Computed values

Within HSE06 on r2SCAN+rVV10 geometries, a free-standing (001) slab of monoclinic (P21/c) ZrO2 with 2 cation layers (2 × (O → 2 F) per face per cell, cell area 27 Å²) (remark: this method missed its lab check; the k-mesh can miss a band edge) is found to have a bulk-referenced ionization potential (average of the two surfaces) of 10.57 eV.
a free-standing (111) film of 5 cation layers cut from polar orthorhombic (Pca21) HfO2 (polar axis c, bare) was studied in r2SCAN+rVV10 (remark: not checked against measurements; the k-mesh can miss a band edge), where its ionisation energy EI on the P+ side equals 5.02 eV, its ionization potential of the negatively polarized surface equals 7.25 eV, its EA (positive polar face) equals 2.20 eV, its electron affinity (negative polarization face) equals 4.43 eV and its calculated band-gap energy (counting any surface states) equals 2.82 eV.
a free-standing (-101) slab of monoclinic (P21/c) Hf0.5Zr0.5O2 with 5 cation layers (alternating Hf and Zr planes, bare surfaces) was studied in one-shot HSE06 on r2SCAN+rVV10 orbitals and geometries (remark: not checked against measurements; the k-mesh can miss a band edge), where its ionisation potential referenced to the higher of the two faces' vacuum levels equals 7.61 eV, its ionization potential (IP) at the face with the lower vacuum level equals 7.56 eV, its electron affinity χ on the side with the higher vacuum level equals 2.11 eV, its electron affinity (E_vac − EC), lower-E_vac surface equals 2.06 eV and its calculated band-gap energy (counting any surface states) equals 5.50 eV.